Mo(110) with half a monolayer of O adsorbed at three-fold hollows in a (2×1) pattern, surface Mo atom (bonded to 2 O and 10 Mo, and to O of the adsorbate; 1.1 Å below the adsorbate-free surface's top heavy atom) beside reacted HCOOH (split into CHO2 (on Mo) and H (on O)), coverage 0.89 × 10¹⁴ cm⁻² | PBEsol ΔSCF on r²SCAN+rVV10 geometries (remark: other products may be lower) | core-level Mo 3d5/2 binding energy (from the Fermi level, calibrated to one measured line) 228.28 eV | core-level Mo 3d5/2 binding-energy shift (relative to the substrate's own line) 0.38 eV